Simulation summary

According to r2SCAN+rVV10, Ag3AsS4 [Pmn21] has a Fröhlich αe of 0.41, a large electron polaron binding energy of 9.4 meV, an electron large-polaron effective mass of 0.225 m_0, a Fröhlich polaron binding energy for holes of 27.1 meV, a mode-averaged longitudinal polar-optical phonon energy of 23 meV and a static relative permittivity εs entering the polaron model of 10.2.
According to r2SCAN+rVV10, PbCa3S4 [R-3m] has a Fröhlich αe of 2.06, a large electron polaron binding energy of 69.3 meV, an electron large-polaron effective mass of 0.959 m_0, a Fröhlich coupling constant for holes of 1.89, a Fröhlich polaron binding energy for holes of 62.33 meV and a hole large-polaron effective mass of 0.760 m_0.